Calculated properties

interstitial C at the Σ3 (112)[1-10] symmetric tilt grain boundary in L12 Al3Sc, with 0.61 solute atoms per square nanometre by GGA-PBEsol (remark: not checked against measurements) => lowest segregation energy relative to the same kind of site in bulk Al3Sc (negative if bound) -0.71 eV